Computed values

| Crystal | Space group | Case | Theory | Remark | Result |
|---|---|---|---|---|---|
| InGa3O6 | R3 | ε_biax = +1% in the (0001) plane | PBEsol | - | m_e* 0.19 m0 |
| Rb2SeBr6 | Fm-3m | - | HSE06@PBE | - | calculated band gap 2.50 eV |
| 1T-titanium disulphide | P-3m1 | - | LDA | doubtful | wavenumber of the lowest-lying optical phonon at the Brillouin zone centre (negative if imaginary) 211.9 cm-1 |
| NiVAs2 | Pmn2_1 | - | r2SCAN | - | total magnetic moment per atom 0.27 μB/atom |
| Ti2SiTe6 | C2/m | ε_biax = -1% in the (001) plane | PBE+D3(BJ) | doubtful | E_strained − E_unstrained 1.680 meV atom⁻¹ |
| ZnMnO3 | I4/mcm | - | PBE | doubtful: it includes the strain energy of another functional's geometry | heat of formation -1.35 eV atom⁻¹ |
| Zn3AlPAs2 | P-6m2 | - | WC | - | DOS near E_F (about ±0.2 eV) 0.340 states/eV per atom |
| Ag5PS4Cl2 | Amm2 | - | PBE | - | m_e* 0.23 m0 |